Calculated properties

r2SCAN predicts that ZnRhGe in I4/mmm, No. 139 has a dNN(Ge–Ge) of 2.45 Å, a dNN(Rh–Ge) of 2.51 Å and a dNN(Zn–Zn) of 2.63 Å.
r2SCAN gives Zn9Cu4Sc11 in Cmmm, No. 65 a dNN(Sc–Cu) of 2.65 Å, a dNN(Cu–Zn) of 2.71 Å, a dNN(Zn–Zn) of 2.77 Å and a dNN(Sc–Zn) of 2.86 Å.
r2SCAN+rVV10 predicts that CaHAt2 in P-1, No. 2 has a dNN(H–H) of 0.74 Å, a dNN(H–At) of 3.07 Å and a dNN(Ca–At) of 3.23 Å.
r2SCAN predicts that Hf2EuN3 in P-3m1, No. 164 has a dNN(Hf–N) of 2.19 Å and a dNN(Eu–N) of 2.57 Å.
r2SCAN+rVV10 gives Os2RaF12 in P-1, No. 2 a dNN(Os–F) of 1.84 Å and a dNN(Ra–F) of 2.82 Å.
r2SCAN gives RuZnLa2O6 in R-3, No. 148 a dNN(Ru–O) of 2.00 Å, a dNN(Zn–O) of 2.07 Å and a dNN(La–O) of 2.39 Å.
r2SCAN gives PtSrGe2Si in I4mm, No. 107 a dNN(Pt–Si) of 2.37 Å, a dNN(Pt–Ge) of 2.53 Å and a dNN(Sr–Ge) of 3.30 Å.
r2SCAN predicts that Na2TiO2S in C2/c has a dNN(Ti–O) of 1.89 Å, a dNN(Na–O) of 2.29 Å, a dNN(Ti–S) of 2.31 Å and a dNN(Na–S) of 2.74 Å.
r2SCAN+rVV10 predicts that trigonal diindium trisulfide has a dNN(In–S) of 2.51 Å.
r2SCAN predicts that MgZr3Ir4 in R-3m has a dNN(Zr–Ir) of 2.73 Å and a dNN(Mg–Ir) of 2.86 Å.
r2SCAN+rVV10 predicts that LaCsSeS in R3m, No. 160 has a dNN(La–S) of 2.92 Å, a dNN(La–Se) of 3.02 Å and a dNN(Cs–S) of 3.56 Å.
r2SCAN+U predicts that CrPaP2O8 in C2/m, No. 12 has a dNN(P–O) of 1.51 Å, a dNN(Cr–O) of 2.06 Å and a dNN(Pa–O) of 2.23 Å.
r2SCAN+rVV10 gives UTl2S4 in Pbam, No. 55 a dNN(U–S) of 2.45 Å and a dNN(Tl–S) of 3.09 Å.
r2SCAN+U predicts that distorted infinite-layer FeCaO2 has a dNN(Fe–O) of 2.00 Å and a dNN(Ca–O) of 2.35 Å.
r2SCAN+rVV10 gives PuMnBa2S5 in Cmc2_1, No. 36 a dNN(Mn–S) of 2.31 Å, a dNN(Pu–S) of 2.61 Å and a dNN(Ba–S) of 3.07 Å.
r2SCAN gives InTiHfN in P-3m1, No. 164 a dNN(Ti–N) of 2.11 Å, a dNN(Hf–N) of 2.23 Å and a dNN(Ti–In) of 2.98 Å.